Simulation summary

amorphous SiO2 with 4.1 OH/nm², reaction O-[C3H9Si]* + Hf(MeCp)2Me2 → O-Hf(MeCp)2Me* + [C3H9Si]Me (Hf(MeCp)2Me2 = dimethylbis(methylcyclopentadienyl)hafnium) at a full inhibitor layer of (dimethylamino)trimethylsilane (bound by SiMe3(NMe2) + H* → SiC3H9* + C2H7N; 2.8 per nm²), simulation cell cross-section 1.45 nm²; r2SCAN+rVV10 (remark: one patch of a glass that a learned potential made; the slab has a lower form); Bader partial charge on the reacting O atom in the transition-state structure -1.62 e; Bader partial charge on the reacting Si atom in the transition-state structure 2.94 e; Bader partial charge on the reacting Hf atom in the transition-state structure 2.18 e; Bader partial charge on the reacting C atom in the transition-state structure -0.69 e